DD-RSH-CAM gives HfSn2S6 (space group P-31m) a theoretical energy gap of 1.8 eV.

rev-vdW-DF2 predicts that GeO (space group P63mc) has a theoretical energy gap of 1.4 eV.